First-principles data

Compound & System & Method & Remark & Typical O–O NN distance [Å] & Typical O-to-nearest-Si distance [Å] & Typical O-to-nearest-Ru distance [Å] & Typical Si–Si NN distance [Å] & Typical Si-to-nearest-Ru distance [Å] & Typical Ru–Ru NN distance [Å] \\
\hline
Ru₄₅Si₃₀O₂₅ (amorphous) & generated by melt quenching & DFT-PBEsol & its elements have begun to separate, so it may depend on the cell's size; a learned potential made the glass & 2.56 & 1.63 & 3.23 & 2.93 & 2.36 & 2.54 \\